Relaxed structures from a DFT study of Te on Sb's site at the Sb core of the 90° Shockley partial in GaSb (F-43m)

They can include metastable forms and reference structures, such as a clean host or a free molecule. Learned potentials proposed many of the starting structures, and made any amorphous part.

The defect in the dipole's cell (Ga288Sb287Te, charge -3), relaxed in r2SCAN:
576
Lattice="21.2393 -21.3152 0.0118 23.7565 21.3152 -0.032 0 0 17.3492" pbc="T T T"
Sb 22.114 -18.213 0.023
Ga 24.586 -17.308 0.02
Sb 16.943 -14.681 0.014
Sb 24.485 -14.65 0.014
Ga 19.453 -13.776 0.017
Ga 26.95 -13.709 0.007
Sb 11.875 -11.133 0.018
Sb 19.433 -11.109 0.015
Sb 26.923 -11.068 0.004
Ga 21.943 -10.216 0.011
Sb 21.984 -7.556 0.014
Sb 29.437 -7.546 -0.006
Ga 16.981 -6.66 0.006
Ga 24.492 -6.655 0.01
Ga 31.929 -6.678 0.004
Ga 9.309 -6.627 0.02
Sb 39.231 -4.108 0.028
Sb 9.22 -3.96 0.025
Sb 17.107 -3.996 0.002
Sb 24.614 -3.998 0.015
Sb 32.006 -4.039 0.011
Ga 34.491 -3.184 0.025
Ga 4.16 -3.102 0.022
Ga 19.659 -3.117 0.011
Ga 27.125 -3.091 0.012
Sb 35.01 -0.602 -0.002
Sb 20.01 -0.469 0.013
Sb 41.359 -0.487 0.008
Sb 27.414 -0.44 0.018
Ga 1.257 0.446 0.047
Ga 22.529 0.447 0.008
Ga 29.939 0.449 0.011
Sb 38.292 2.965 0.001
Sb 22.847 3.096 0.008
Sb 30.391 3.088 0.009
Sb 15.512 3.237 0.005
Ga 33 3.904 0.023
Ga 25.373 4 0.015
Ga 40.775 3.964 -0.013
Ga 17.992 4.053 0.006
Sb 33.064 6.595 0.003
Sb 18.065 6.685 0.002
Sb 25.498 6.661 0.005
Ga 28.021 7.546 0.011
Ga 35.609 7.472 -0.007
Ga 20.551 7.563 -0.001
Sb 20.578 10.207 -0.003
Sb 28.062 10.211 0.001
Ga 15.617 11.052 0
Ga 23.066 11.106 -0.006
Ga 30.582 11.094 0.007
Sb 15.594 13.679 0.014
Sb 23.032 13.759 -0.009
Sb 30.559 13.765 -0.005
Ga 18.063 14.58 0.003
Ga 25.522 14.656 -0.009
Sb 25.425 17.311 -0.014
Ga 20.419 18.175 -0.004
Sb 3.797 -0.446 0.108
Ga 38.822 0.308 0.079
Ga 8.608 0.433 0.083
Ga 14.941 0.678 0.353
Ga 12.655 0.668 1.35
Sb 13.232 -3.869 2.008
Sb 11.871 3.16 2.03
Sb 30.632 -11.076 2.144
Ga 13.175 -6.561 2.098
Ga 15.86 -3.053 2.15
Ga 7.027 4.064 2.128
Ga 14.281 4.155 2.136
Ga 9.416 7.611 2.099
Sb 18.362 -18.216 2.18
Ga 20.848 -17.308 2.186
Sb 20.74 -14.652 2.181
Sb 28.19 -14.611 2.157
Ga 15.641 -13.818 2.184
Ga 23.233 -13.759 2.178
Sb 15.648 -11.125 2.175
Sb 23.2 -11.102 2.176
Ga 10.623 -10.183 2.19
Ga 18.169 -10.22 2.186
Ga 25.69 -10.194 2.176
Ga 33.131 -10.247 2.155
Sb 33.127 -7.623 2.159
Sb 10.638 -7.479 2.181
Sb 18.213 -7.545 2.193
Sb 25.726 -7.543 2.175
Ga 35.603 -6.753 2.194
Ga 20.742 -6.664 2.186
Ga 28.222 -6.65 2.164
Sb 35.618 -4.135 2.214
Sb 5.468 -3.967 2.2
Sb 20.869 -4.001 2.196
Sb 28.336 -4 2.168
Ga 23.399 -3.098 2.187
Ga 30.835 -3.104 2.175
Ga 38.046 -3.122 2.185
Ga 7.973 -3.02 2.237
Sb 31.151 -0.463 2.154
Sb 37.504 -0.548 2.191
Sb 16.407 -0.435 2.25
Sb 23.693 -0.445 2.206
Ga 33.78 0.3 2.186
Ga 18.899 0.437 2.211
Ga 42.555 0.449 2.156
Ga 26.231 0.461 2.199
Sb 34.291 2.964 2.177
Sb 4.594 3.105 2.178
Sb 19.143 3.094 2.176
Sb 26.612 3.107 2.185
Ga 36.92 3.809 2.16
Ga 21.64 3.994 2.18
Ga 29.182 3.976 2.202
Sb 36.882 6.531 2.157
Sb 29.281 6.649 2.18
Sb 21.762 6.65 2.169
Sb 14.347 6.765 2.166
Ga 31.832 7.497 2.194
Ga 16.845 7.565 2.169
Ga 24.262 7.557 2.172
Sb 16.857 10.194 2.17
Sb 24.308 10.216 2.166
Sb 31.864 10.194 2.173
Ga 19.339 11.079 2.169
Ga 26.812 11.117 2.167
Sb 19.307 13.718 2.17
Sb 26.794 13.78 2.163
Ga 21.775 14.634 2.161
Ga 29.302 14.683 2.168
Sb 21.679 17.282 2.158
Ga 24.141 18.192 2.155
Sb 23.817 20.851 2.168
Ga 5.1 0.462 2.261
Sb 7.69 -0.354 2.423
Sb 12.666 -0.381 3.878
Ga 12.083 -2.979 4.232
Ga 38.881 0.405 4.205
Ga 10.666 4.12 4.228
Sb 16.972 -14.662 4.347
Sb 24.478 -14.653 4.349
Ga 26.955 -13.755 4.341
Sb 19.449 -11.104 4.348
Sb 26.913 -11.108 4.34
Ga 14.39 -10.175 4.332
Ga 21.956 -10.214 4.346
Ga 29.394 -10.225 4.32
Sb 21.999 -7.556 4.347
Sb 29.399 -7.593 4.332
Sb 14.412 -7.477 4.308
Ga 31.893 -6.778 4.324
Ga 24.503 -6.65 4.344
Sb 31.919 -4.165 4.331
Sb 39.243 -4.068 4.34
Sb 24.633 -3.996 4.344
Ga 27.143 -3.093 4.339
Sb 41.402 -0.466 4.331
Ga 1.267 0.458 4.349
Sb 38.335 3.045 4.322
Sb 15.427 3.102 4.281
Sb 22.854 3.099 4.349
Sb 8.201 3.234 4.332
Ga 17.916 3.978 4.336
Ga 25.381 4.007 4.348
Ga 40.826 3.99 4.316
Sb 18.034 6.63 4.333
Sb 10.654 6.749 4.252
Sb 25.508 6.672 4.339
Ga 20.524 7.525 4.337
Ga 35.625 7.482 4.325
Ga 13.127 7.618 4.333
Ga 28.032 7.569 4.337
Sb 13.123 10.24 4.332
Sb 20.566 10.175 4.332
Sb 28.087 10.241 4.332
Ga 15.623 11.063 4.337
Ga 23.05 11.09 4.334
Ga 30.614 11.142 4.332
Sb 15.608 13.687 4.339
Sb 23.023 13.744 4.33
Sb 30.625 13.832 4.328
Ga 18.069 14.609 4.335
Ga 25.51 14.645 4.329
Sb 25.405 17.299 4.327
Ga 20.441 18.191 4.327
Sb 22.117 -18.205 4.358
Ga 24.592 -17.304 4.358
Ga 19.476 -13.766 4.351
Sb 11.881 -11.127 4.353
Ga 16.957 -6.617 4.36
Ga 9.395 -6.507 4.36
Sb 17.046 -3.944 4.372
Sb 9.421 -3.794 4.365
Ga 34.375 -3.276 4.378
Ga 4.129 -3.112 4.357
Ga 19.621 -3.095 4.361
Sb 3.778 -0.452 4.364
Sb 19.961 -0.446 4.444
Sb 27.457 -0.448 4.351
Ga 15.15 0.428 4.399
Ga 22.501 0.449 4.396
Ga 30.006 0.38 4.374
Sb 30.442 3.037 4.361
Ga 33.075 3.833 4.378
Sb 33.095 6.551 4.368
Sb 34.008 -0.678 4.657
Ga 8.797 0.669 4.699
Ga 11.077 0.659 5.703
Sb 31.386 -0.567 6.415
Sb 37.812 -0.483 6.42
Sb 11.815 3.151 6.376
Ga 9.425 7.591 6.442
Sb 18.361 -18.211 6.53
Ga 20.851 -17.312 6.533
Sb 20.74 -14.652 6.526
Sb 28.185 -14.604 6.526
Ga 15.694 -13.764 6.513
Ga 23.234 -13.763 6.523
Sb 15.672 -11.088 6.499
Sb 23.197 -11.105 6.519
Sb 30.636 -11.087 6.486
Ga 10.625 -10.184 6.521
Ga 18.192 -10.207 6.515
Ga 25.686 -10.201 6.507
Ga 33.123 -10.222 6.512
Sb 25.719 -7.551 6.514
Sb 33.122 -7.599 6.512
Sb 10.638 -7.484 6.526
Sb 18.233 -7.543 6.51
Ga 35.617 -6.778 6.522
Ga 20.758 -6.663 6.514
Ga 28.214 -6.665 6.503
Ga 13.171 -6.564 6.498
Sb 35.596 -4.157 6.531
Sb 5.441 -3.998 6.515
Sb 20.887 -4.005 6.511
Sb 28.312 -4.022 6.512
Sb 13.219 -3.87 6.488
Ga 23.417 -3.102 6.513
Ga 30.795 -3.129 6.474
Ga 38.001 -3.15 6.485
Ga 7.934 -3.049 6.514
Sb 23.751 -0.455 6.529
Ga 26.269 0.461 6.514
Ga 42.588 0.458 6.496
Sb 4.588 3.118 6.521
Sb 19.112 3.084 6.512
Sb 26.621 3.111 6.51
Ga 14.299 4.016 6.467
Ga 21.623 3.981 6.509
Ga 29.183 3.992 6.495
Ga 37.036 3.95 6.502
Ga 7.034 4.075 6.529
Sb 21.753 6.641 6.506
Sb 36.944 6.627 6.496
Sb 14.325 6.667 6.484
Sb 29.279 6.661 6.503
Ga 16.817 7.528 6.497
Ga 24.254 7.547 6.503
Ga 31.825 7.52 6.503
Sb 16.848 10.166 6.499
Sb 24.302 10.206 6.5
Sb 31.862 10.209 6.501
Ga 19.332 11.061 6.497
Ga 26.806 11.104 6.498
Sb 19.311 13.703 6.489
Sb 26.782 13.763 6.496
Ga 21.778 14.637 6.499
Ga 29.287 14.659 6.489
Sb 21.689 17.29 6.495
Ga 24.154 18.204 6.502
Sb 23.875 20.87 6.517
Ga 15.811 -3.012 6.565
Sb 7.347 -0.431 6.621
Ga 18.657 0.444 6.601
Ga 4.867 0.456 6.574
Sb 34.517 3.008 6.553
Ga 35.319 0.423 6.655
Sb 16.057 -0.35 6.751
Sb 11.077 -0.411 8.21
Sb 14.446 -7.529 8.646
Sb 39.235 -4.1 8.633
Ga 11.717 -3.007 8.558
Ga 30.064 0.415 8.552
Ga 38.916 0.408 8.612
Sb 30.446 3.069 8.645
Ga 10.68 4.099 8.565
Sb 10.644 6.727 8.611
Ga 13.127 7.579 8.65
Ga 18.071 14.579 8.649
Sb 22.115 -18.208 8.709
Ga 24.588 -17.307 8.702
Sb 16.965 -14.655 8.692
Sb 24.485 -14.649 8.693
Ga 19.472 -13.762 8.696
Ga 26.95 -13.71 8.684
Sb 11.88 -11.12 8.695
Sb 19.442 -11.097 8.692
Sb 26.922 -11.068 8.68
Ga 14.402 -10.211 8.673
Ga 21.951 -10.21 8.688
Ga 29.414 -10.191 8.655
Sb 21.99 -7.55 8.691
Sb 29.438 -7.549 8.67
Ga 16.984 -6.655 8.683
Ga 24.498 -6.652 8.685
Ga 31.931 -6.684 8.682
Ga 9.31 -6.626 8.695
Sb 9.221 -3.959 8.701
Sb 17.108 -3.992 8.678
Sb 24.621 -3.996 8.69
Sb 31.973 -4.043 8.666
Ga 34.482 -3.278 8.744
Ga 4.165 -3.101 8.704
Ga 19.661 -3.115 8.686
Ga 27.133 -3.088 8.675
Sb 20.008 -0.467 8.686
Sb 41.414 -0.471 8.666
Sb 27.488 -0.447 8.662
Ga 22.527 0.447 8.677
Sb 38.337 3.039 8.678
Sb 8.264 3.114 8.666
Sb 22.846 3.097 8.677
Sb 15.509 3.236 8.678
Ga 33.064 3.87 8.67
Ga 25.372 4.002 8.669
Ga 40.83 3.995 8.679
Ga 17.988 4.054 8.678
Sb 33.089 6.577 8.66
Sb 18.063 6.686 8.671
Sb 25.496 6.663 8.672
Ga 35.623 7.491 8.663
Ga 20.549 7.561 8.672
Ga 28.018 7.551 8.667
Sb 13.122 10.208 8.656
Sb 20.58 10.204 8.669
Sb 28.062 10.215 8.668
Ga 15.621 11.038 8.668
Ga 23.066 11.106 8.669
Ga 30.581 11.101 8.666
Sb 15.606 13.664 8.674
Sb 23.036 13.759 8.668
Sb 30.56 13.77 8.664
Ga 25.525 14.657 8.669
Sb 25.431 17.312 8.669
Ga 20.428 18.18 8.658
Sb 3.808 -0.444 8.803
Ga 8.607 0.434 8.762
Ga 1.273 0.453 8.757
Ga 14.94 0.677 9.027
Sb 35.001 -0.692 9.07
Ga 12.655 0.667 10.026
Sb 37.589 -0.65 10.628
Sb 13.232 -3.868 10.684
Sb 11.87 3.159 10.704
Sb 28.189 -14.611 10.835
Sb 30.628 -11.078 10.822
Ga 33.124 -10.25 10.839
Sb 33.116 -7.623 10.846
Ga 13.176 -6.56 10.775
Ga 28.226 -6.649 10.84
Sb 28.329 -3.996 10.844
Ga 38.037 -3.253 10.813
Ga 15.86 -3.053 10.825
Ga 30.832 -3.121 10.844
Sb 31.081 -0.468 10.827
Ga 26.246 0.46 10.826
Sb 19.142 3.096 10.848
Sb 26.61 3.108 10.833
Ga 36.91 3.802 10.844
Ga 21.639 3.995 10.85
Ga 29.175 3.981 10.815
Ga 7.029 4.064 10.806
Ga 14.281 4.152 10.812
Sb 36.871 6.527 10.833
Sb 21.76 6.652 10.843
Sb 29.278 6.654 10.828
Sb 14.348 6.762 10.841
Ga 31.824 7.518 10.827
Ga 9.415 7.609 10.777
Ga 16.848 7.557 10.841
Ga 24.261 7.557 10.842
Sb 16.861 10.184 10.839
Sb 24.307 10.216 10.84
Sb 31.861 10.208 10.829
Ga 19.338 11.081 10.837
Ga 26.812 11.115 10.839
Sb 19.304 13.721 10.83
Sb 26.795 13.777 10.84
Ga 21.774 14.635 10.835
Ga 29.303 14.681 10.841
Sb 21.672 17.284 10.829
Ga 24.136 18.194 10.833
Sb 18.363 -18.215 10.879
Ga 20.853 -17.308 10.877
Sb 20.738 -14.652 10.865
Ga 15.638 -13.826 10.862
Ga 23.232 -13.758 10.859
Sb 15.644 -11.13 10.853
Sb 23.201 -11.101 10.854
Ga 10.624 -10.181 10.866
Ga 18.167 -10.224 10.863
Ga 25.692 -10.193 10.853
Sb 10.639 -7.478 10.858
Sb 18.211 -7.548 10.87
Sb 25.729 -7.542 10.852
Ga 35.618 -6.851 10.879
Ga 20.74 -6.666 10.862
Sb 35.619 -4.241 10.899
Sb 5.47 -3.969 10.879
Sb 20.869 -4.002 10.871
Ga 23.399 -3.098 10.858
Ga 7.975 -3.021 10.915
Sb 16.407 -0.435 10.924
Sb 23.701 -0.447 10.864
Ga 18.898 0.44 10.883
Ga 42.508 0.447 10.87
Ga 5.107 0.462 10.95
Sb 34.246 2.996 10.902
Sb 4.596 3.104 10.858
Sb 23.786 20.851 10.862
Ga 33.569 0.394 10.968
Sb 7.695 -0.355 11.105
Sb 12.669 -0.381 12.554
Ga 12.085 -2.978 12.907
Ga 10.668 4.116 12.904
Sb 10.654 6.744 12.928
Sb 22.124 -18.207 13.04
Ga 24.598 -17.299 13.037
Sb 16.936 -14.7 13.029
Sb 24.483 -14.647 13.026
Ga 19.449 -13.79 13.031
Ga 26.961 -13.743 13.018
Sb 11.877 -11.135 13.031
Sb 19.435 -11.123 13.025
Sb 26.925 -11.092 13.016
Ga 14.385 -10.183 13.011
Ga 21.945 -10.225 13.023
Ga 29.408 -10.197 12.999
Sb 21.993 -7.564 13.022
Sb 29.425 -7.556 13.011
Sb 14.41 -7.484 12.984
Ga 24.498 -6.652 13.019
Ga 31.92 -6.71 13.016
Ga 16.954 -6.622 13.036
Ga 9.395 -6.508 13.036
Sb 31.953 -4.069 13.025
Sb 39.236 -4.091 13.013
Sb 24.629 -3.996 13.019
Sb 17.044 -3.947 13.047
Sb 9.423 -3.795 13.041
Ga 4.125 -3.116 13.033
Ga 19.618 -3.096 13.034
Ga 27.141 -3.089 13.017
Sb 3.765 -0.456 13.041
Sb 41.222 -0.489 12.979
Sb 27.42 -0.437 13.01
Ga 38.594 0.315 13.028
Ga 1.25 0.452 13.033
Ga 29.934 0.475 13.006
Sb 38.262 2.985 13.011
Sb 15.43 3.101 12.956
Sb 22.855 3.099 13.017
Sb 30.383 3.107 13.015
Sb 8.204 3.231 13.008
Ga 40.779 3.945 13.007
Ga 17.92 3.979 13.012
Ga 25.383 4.006 13.009
Sb 18.036 6.631 13.01
Sb 33.058 6.625 13.019
Sb 25.509 6.67 13.007
Ga 20.525 7.53 13.011
Ga 35.613 7.471 13.01
Ga 13.127 7.61 13.009
Ga 28.034 7.563 13.001
Sb 13.122 10.23 13.008
Sb 20.562 10.182 13.007
Sb 28.087 10.236 13.002
Ga 15.63 11.025 13.016
Ga 23.05 11.089 13.008
Ga 30.612 11.141 13
Sb 15.618 13.641 13.029
Sb 23.018 13.744 13.006
Sb 30.626 13.83 13.001
Ga 18.067 14.589 13.002
Ga 25.507 14.641 13.005
Sb 25.399 17.296 13.003
Ga 20.425 18.187 12.995
Ga 34.444 -3.293 13.061
Te 34.781 -0.638 13.085
Sb 19.963 -0.447 13.114
Ga 15.153 0.427 13.074
Ga 22.504 0.449 13.058
Ga 32.976 3.949 13.051
Ga 8.805 0.667 13.376
Ga 11.082 0.658 14.379
Sb 11.819 3.15 15.052
Ga 14.303 4.014 15.142
Ga 9.425 7.589 15.116
Sb 18.341 -18.233 15.204
Ga 20.835 -17.323 15.203
Sb 20.73 -14.663 15.2
Sb 28.187 -14.604 15.2
Ga 15.625 -13.837 15.193
Ga 23.226 -13.766 15.196
Sb 15.64 -11.14 15.174
Sb 23.195 -11.107 15.193
Sb 30.634 -11.089 15.16
Ga 10.622 -10.187 15.198
Ga 18.164 -10.239 15.189
Ga 25.687 -10.196 15.182
Ga 33.119 -10.228 15.183
Sb 18.218 -7.566 15.184
Sb 33.118 -7.604 15.188
Sb 10.637 -7.486 15.201
Sb 25.723 -7.543 15.188
Ga 35.612 -6.802 15.192
Ga 20.745 -6.676 15.188
Ga 13.17 -6.566 15.173
Ga 28.219 -6.646 15.181
Sb 35.637 -4.191 15.222
Sb 5.441 -4.005 15.189
Sb 20.877 -4.015 15.185
Sb 28.322 -3.996 15.191
Sb 13.22 -3.871 15.163
Ga 38.062 -3.193 15.201
Ga 7.933 -3.051 15.187
Ga 23.408 -3.108 15.188
Ga 30.822 -3.115 15.203
Ga 15.811 -3.012 15.24
Sb 23.736 -0.458 15.199
Sb 31.088 -0.469 15.176
Ga 42.475 0.422 15.154
Ga 4.871 0.454 15.241
Ga 26.246 0.47 15.189
Sb 34.227 2.955 15.188
Sb 4.594 3.116 15.194
Sb 19.117 3.085 15.188
Sb 26.598 3.117 15.188
Ga 36.881 3.771 15.195
Ga 21.63 3.981 15.183
Ga 29.148 4.005 15.193
Ga 7.037 4.075 15.202
Sb 36.864 6.506 15.177
Sb 21.755 6.642 15.18
Sb 14.329 6.663 15.159
Sb 29.268 6.671 15.182
Ga 16.82 7.524 15.178
Ga 24.26 7.543 15.178
Ga 31.809 7.541 15.191
Sb 16.85 10.161 15.188
Sb 24.303 10.203 15.175
Sb 31.853 10.222 15.179
Ga 19.329 11.069 15.175
Ga 26.809 11.096 15.173
Sb 19.299 13.713 15.176
Sb 26.782 13.757 15.17
Ga 21.768 14.638 15.173
Ga 29.287 14.651 15.165
Sb 21.67 17.291 15.171
Ga 24.136 18.203 15.171
Sb 23.803 20.863 15.171
Sb 37.571 -0.619 15.298
Sb 7.349 -0.434 15.292
Ga 33.628 0.305 15.3
Ga 18.662 0.444 15.275
Sb 16.06 -0.35 15.426
Sb 11.079 -0.412 16.883
Ga 11.717 -3.007 17.232
Ga 10.682 4.099 17.239
Ga 14.394 -10.22 17.345
Ga 29.413 -10.188 17.328
Sb 14.444 -7.536 17.318
Sb 8.267 3.113 17.339
Sb 10.645 6.726 17.284
Ga 13.129 7.577 17.321
Sb 13.124 10.204 17.325
